We ran DFT-r2SCAN on an O atom (bonded to 2 In and 2 Ga; 2.80 Å from the defect) at an O vacancy (charge +2; the missing O was bonded to 2 In and 1 Ga; nearest metals Ga at 2.0 Å, In at 2.1 Å, In at 2.5 Å, In at 3.0 Å and In at 3.2 Å) in In-Ga-O in the amorphous phase (In:Ga at. ratio 1:2) (remark: not checked against measurements; a learned potential made the glass; without the cell's charged background, about 0.2 eV higher per unit of positive charge; with the core hole its sign may differ) and found that its initial-state O 1s core-level binding energy shift relative to the O average in the defect-free film is 0.07 eV and its O 1s binding energy shift in the initial-state approximation, relative to the same atom without the defect is 0.24 eV.
We ran DFT-r2SCAN on an O atom (bonded to 3 In; 2.50 Å from the defect) at an O vacancy holding one H (charge -1; as H on metal; the missing O was bonded to 3 In and 1 Ga; nearest metals Ga at 1.7 Å, In at 2.0 Å, In at 2.4 Å, In at 2.7 Å and In at 2.9 Å) in amorphous In-Ga oxide (In:Ga = 1:1) (remark: not checked against measurements; a learned potential made the glass; the structure isn't a minimum in HSE06; it may ionize in a larger cell; metals trap two of the electrons, and in HSE06 such forms are almost never as stable as charge +1; without the cell's charged background, about 0.2 eV higher per unit of positive charge; with the core hole its sign may differ) and found that its initial-state O 1s core-level binding energy shift relative to the O average in the defect-free film is -0.40 eV and its O 1s binding energy shift in the initial-state approximation, relative to the same atom without the defect is 0.10 eV.
We ran DFT-r2SCAN on an O atom (bonded to 2 In, 1 Ga and 1 Zn; 3.95 Å from the defect) at an O vacancy (charge +2; the missing O was bonded to 1 In, 1 Ga and 1 Zn; nearest metals Zn at 2.7 Å, Zn at 2.7 Å, Ga at 2.8 Å, In at 3.1 Å and Ga at 3.6 Å) in amorphous phase of In-Ga-Zn-O with 2:1:2 cation stoichiometry (remark: not checked against measurements; a learned potential made the glass; includes a lasting rearrangement of the glass; without the cell's charged background, about 0.2 eV higher per unit of positive charge; with the core hole its sign may differ) and found that its initial-state O 1s core-level binding energy shift relative to the O average in the defect-free film is 0.59 eV and its O 1s binding energy shift in the initial-state approximation, relative to the same atom without the defect is 0.17 eV.
When an O atom (bonded to 2 Ga and 2 Zn; to 2 Ga and 1 Zn without the defect; 3.90 Å from the defect) at an O vacancy (charge +2; the missing O was bonded to 2 Ga and 1 Zn; nearest metals Zn at 1.8 Å, Ga at 2.0 Å, Ga at 2.4 Å, Ga at 3.0 Å and Zn at 3.2 Å) in Ga-Zn-O in the amorphous phase (Ga:Zn at. ratio 1:1) is calculated with DFT-r2SCAN (remark: not checked against measurements; a learned potential made the glass; without the cell's charged background, about 0.2 eV higher per unit of positive charge; with the core hole its sign may differ), the initial-state O 1s core-level binding energy shift relative to the O average in the defect-free film is 0.77 eV and the O 1s binding energy shift in the initial-state approximation, relative to the same atom without the defect is 0.52 eV.
We ran DFT-r2SCAN on an O atom (bonded to 3 In and 1 Ga; 3.96 Å from the defect) at interstitial H (charge +1; as a hydroxyl; nearest metals Ga at 2.4 Å, In at 2.6 Å, Ga at 2.8 Å, Ga at 2.9 Å and In at 3.0 Å) in In-Ga-O in the amorphous phase (In:Ga at. ratio 2:1) (remark: not checked against measurements; a learned potential made the glass; without the cell's charged background, about 0.2 eV higher per unit of positive charge; with the core hole its sign may differ) and found that its initial-state O 1s core-level binding energy shift relative to the O average in the defect-free film is 0.60 eV and its O 1s binding energy shift in the initial-state approximation, relative to the same atom without the defect is 0.04 eV.
We ran DFT-r2SCAN on an O atom (neighbours Ga at 1.90 Å (which has 4 O), Ga at 1.90 Å (3 O), Ga at 1.97 Å (5 O); 2.42 Å from the defect) at an O vacancy holding one H (charge -1; as H on metal; the missing O was bonded to 3 Ga; nearest metals Ga at 1.7 Å, Ga at 1.8 Å, Ga at 2.2 Å, In at 3.2 Å and Ga at 3.4 Å) in In-Ga-O in the amorphous phase (In:Ga at. ratio 1:5) (remark: not checked against measurements; a learned potential made the glass; metals trap two of the electrons, and in HSE06 such forms are almost never as stable as charge +1; without the cell's charged background, about 0.2 eV higher per unit of positive charge; with the core hole its sign may differ) and found that its initial-state O 1s core-level binding energy shift relative to the O average in the defect-free film is 0.53 eV and its O 1s binding energy shift in the initial-state approximation, relative to the same atom without the defect is 1.32 eV.
We ran DFT-r2SCAN on an O atom (bonded to 2 In and 2 Zn; 2.70 Å from the defect) at an O vacancy holding two H (charge 0; as two H on metals; the missing O was bonded to 1 In and 3 Zn; nearest metals Zn at 1.8 Å, In at 1.9 Å, Zn at 2.0 Å, Zn at 3.2 Å and Zn at 3.2 Å) in a-InGaZnO4 at a low density of 4.75 g/cm³ (remark: not checked against measurements; a learned potential made the glass; includes a lasting rearrangement of the glass; with the core hole its sign may differ) and found that its initial-state O 1s core-level binding energy shift relative to the O average in the defect-free film is 0.30 eV and its O 1s binding energy shift in the initial-state approximation, relative to the same atom without the defect is 0.33 eV.
When an O atom (bonded to 2 In, 1 Ga and 1 Zn; 3.54 Å from the defect) at an O vacancy with one H 4.2 Å away (charge -1; as H on metal; the missing O was bonded to 1 In and 3 Zn; the metals nearest to the vacant site are Ga at 1.5 Å, In at 1.8 Å, Zn at 2.5 Å, Zn at 2.6 Å and Zn at 3.3 Å) in amorphous In-Ga-Zn oxide (In:Ga:Zn = 1:1:4) is calculated with DFT-r2SCAN (remark: not checked against measurements; a learned potential made the glass; metals trap two of the electrons, and in HSE06 such forms are almost never as stable as charge +1; without the cell's charged background, about 0.2 eV higher per unit of positive charge; with the core hole its sign may differ), the initial-state O 1s core-level binding energy shift relative to the O average in the defect-free film is -0.05 eV and the O 1s binding energy shift in the initial-state approximation, relative to the same atom without the defect is -0.18 eV.
When an O atom (neighbours Ga at 1.83 Å (which has 4 O), Ga at 1.88 Å (4 O), Ga at 1.94 Å (3 O); 3.88 Å from the defect) at an O vacancy holding one H (charge -1; as H on metal; the missing O was bonded to 2 Ga and 2 Zn; nearest metals Ga at 1.6 Å, Ga at 2.1 Å, Zn at 2.4 Å, Zn at 3.3 Å and Zn at 3.4 Å) in Ga-Zn-O in the amorphous phase (Ga:Zn at. ratio 2:1) is calculated with DFT-r2SCAN (remark: not checked against measurements; a learned potential made the glass; metals trap two of the electrons; includes a lasting rearrangement of the glass; without the cell's charged background, about 0.2 eV higher per unit of positive charge; with the core hole its sign may differ), the initial-state O 1s core-level binding energy shift relative to the O average in the defect-free film is -0.09 eV and the O 1s binding energy shift in the initial-state approximation, relative to the same atom without the defect is -0.58 eV.
We ran DFT-r2SCAN on an O atom (bonded to 1 In, 1 Ga and 1 Zn; 2.75 Å from the defect) at interstitial H (charge +1; as a hydroxyl; nearest metals Zn at 2.3 Å, Zn at 2.4 Å, Ga at 2.8 Å, Zn at 3.1 Å and Ga at 3.2 Å) in amorphous phase of In-Ga-Zn-O with 1:1:2 cation stoichiometry (remark: not checked against measurements; a learned potential made the glass; without the cell's charged background, about 0.2 eV higher per unit of positive charge; with the core hole its sign may differ) and found that its initial-state O 1s core-level binding energy shift relative to the O average in the defect-free film is 0.24 eV and its O 1s binding energy shift in the initial-state approximation, relative to the same atom without the defect is -0.01 eV.
When an O atom (bonded to 3 Ga; 2.56 Å from the defect) at an O vacancy (charge 0; the missing O was bonded to 1 In and 2 Ga; nearest metals Ga at 1.6 Å, In at 1.7 Å, Ga at 2.8 Å, Ga at 3.2 Å and Ga at 3.6 Å) in amorphous phase of In-Ga-Zn-O with 2:3:1 cation stoichiometry is calculated with DFT-r2SCAN (remark: not checked against measurements; a learned potential made the glass; includes a lasting rearrangement of the glass; with the core hole its sign may differ), the initial-state O 1s core-level binding energy shift relative to the O average in the defect-free film is 0.23 eV and the O 1s binding energy shift in the initial-state approximation, relative to the same atom without the defect is -0.22 eV.
When an O atom (bonded to 2 Ga and 1 Zn; 2.65 Å from the defect) at an O vacancy (charge 0; the missing O was bonded to 2 Ga and 1 Zn; nearest metals Ga at 1.4 Å, Ga at 1.6 Å, Zn at 2.3 Å, Ga at 2.8 Å and Ga at 3.2 Å) in Ga-Zn-O in the amorphous phase (Ga:Zn at. ratio 5:1) is calculated with DFT-r2SCAN (remark: not checked against measurements; a learned potential made the glass; with the core hole its sign may differ), the initial-state O 1s core-level binding energy shift relative to the O average in the defect-free film is -0.20 eV and the O 1s binding energy shift in the initial-state approximation, relative to the same atom without the defect is -0.03 eV.
When an O atom (bonded to 2 In and 2 Zn; 2.96 Å from the defect) at an O vacancy holding two H (charge 0; as two H on metals; the missing O was bonded to 4 Zn; nearest metals Zn at 1.7 Å, Zn at 2.0 Å, Zn at 2.1 Å, Zn at 2.6 Å and In at 3.1 Å) in In-Zn-O in the amorphous phase (In:Zn at. ratio 1:5) is calculated with DFT-r2SCAN (remark: not checked against measurements; a learned potential made the glass; with the core hole its sign may differ), the initial-state O 1s core-level binding energy shift relative to the O average in the defect-free film is 0.16 eV and the O 1s binding energy shift in the initial-state approximation, relative to the same atom without the defect is 0.21 eV.
We ran DFT-r2SCAN on an O atom (bonded to 2 In, 1 Ga and 1 Zn; 2.75 Å from the defect) at an O vacancy holding one H (charge -1; as H on metal; the missing O was bonded to 1 In, 2 Ga and 1 Zn; nearest metals Ga at 1.6 Å, Ga at 1.6 Å, Zn at 2.1 Å, In at 2.1 Å and In at 3.7 Å) in amorphous phase of In-Ga-Zn-O with 2:1:1 cation stoichiometry (remark: not checked against measurements; a learned potential made the glass; it may ionize in a larger cell; metals trap two of the electrons, and in HSE06 such forms are almost never as stable as charge +1; without the cell's charged background, about 0.2 eV higher per unit of positive charge; with the core hole its sign may differ) and found that its initial-state O 1s core-level binding energy shift relative to the O average in the defect-free film is -0.12 eV and its O 1s binding energy shift in the initial-state approximation, relative to the same atom without the defect is -0.17 eV.
When an O atom (bonded to 2 In and 2 Zn; 2.67 Å from the defect) at an O vacancy holding one H (charge +1; as H on metal; the missing O was bonded to 4 In; nearest metals In at 1.9 Å, In at 2.1 Å, In at 2.4 Å, In at 2.6 Å and In at 3.3 Å) in amorphous In-Zn oxide (In:Zn = 2:1) is calculated with DFT-r2SCAN (remark: not checked against measurements; a learned potential made the glass; without the cell's charged background, about 0.2 eV higher per unit of positive charge; with the core hole its sign may differ), the initial-state O 1s core-level binding energy shift relative to the O average in the defect-free film is -0.54 eV and the O 1s binding energy shift in the initial-state approximation, relative to the same atom without the defect is 0.29 eV.
We ran DFT-r2SCAN on an O atom (of a hydroxyl; neighbours Ga at 1.89 Å (which has 5 O), Zn at 1.95 Å (4 O); H at 0.985 Å; 0.99 Å from the defect) at interstitial H (charge -1; as a hydroxyl; nearest metals Zn at 2.4 Å, Zn at 2.5 Å, Ga at 2.5 Å, In at 2.8 Å and Ga at 3.0 Å) in amorphous In-Ga-Zn oxide (In:Ga:Zn = 2:1:3) (remark: not checked against measurements; a learned potential made the glass; metals trap two of the electrons, and in HSE06 such forms are almost never as stable as charge +1; includes a lasting rearrangement of the glass; without the cell's charged background, about 0.2 eV higher per unit of positive charge; with the core hole its sign may differ) and found that its initial-state O 1s core-level binding energy shift relative to the O average in the defect-free film is 0.29 eV and its O 1s binding energy shift in the initial-state approximation, relative to the same atom without the defect is 0.23 eV.